Compound  Space group  Case  Theory  Remark  Result
argutite (GeO2)  -  Hg at the Ge position (Hg_Ge), charge -1, spin 1/2, about D2h symmetry, nucleus: Ge with 6 O at 1.85 to 1.90 Å, 3.45 Å from the atom with the most spin, mean of 4 alike  HSE06  -  ⁷³Ge NQCC (eQV_zz/h) 11.8 MHz; η 0.61; Voronoi spin population of the atom 0.000 electrons; Ns↑ − Ns↓ in the atom's PAW sphere -0.001 electrons; integrated d spin density inside the atomic PAW sphere 0.001 electrons
hexagonal La2O3  -  Ge at the La position paired with a missing O atom (Ge_La–V_O), charge 0, spin 1/2, on the O site with 4 La at a mean 2.39 Å, about Cs symmetry, nucleus: Ge with 2 O at 1.91 Å, part of the defect and with the most spin  DD-PBE0 on HSE06 geometries  this charge is never the stable one  ⁷³Ge NQCC (eQV_zz/h) -28.8 MHz; Voronoi spin population of the atom 0.522 electrons
wurtzite AlN  -  Ge at the Al position paired with a missing N atom (Ge_Al–V_N), charge -1, spin 1/2, about Cs symmetry, nucleus: Ge with 3 N at 1.98 to 2.01 Å, part of the defect, 2.86 Å from the atom with the most spin  PBEsol on HSE06 geometries  this charge is never the stable one  ⁷³Ge NQCC (eQV_zz/h) 44.9 MHz; Voronoi spin population of the atom 0.097 electrons
4H-SiC  -  Be at the Si position paired with Ge at the Si position (Be_Si–Ge_Si), 4H polytype, charge -1, spin 1/2, on the hexagonal site of Si and the hexagonal site of Si, about C1 symmetry, nucleus: Ge with 4 C at 1.94 to 1.98 Å, part of the defect, 4.84 Å from the atom with the most spin  DD-PBE0 on HSE06 geometries  -  ⁷³Ge NQCC (eQV_zz/h) 11.1 MHz; Voronoi spin population of the atom 0.012 electrons
monoclinic ZrO2  P21/c  Ge on Zr's site next to interstitial F, charge 0, spin 1/2, about C1 symmetry, nucleus: Ge with 4 O at 1.80 to 1.83 Å, part of the defect, 3.57 Å from the atom with the most spin  PBEsol on HSE06 geometries  a lower, rearranged state exists  ⁷³Ge NQCC (eQV_zz/h) -30.8 MHz; Voronoi spin population of the atom 0.000 electrons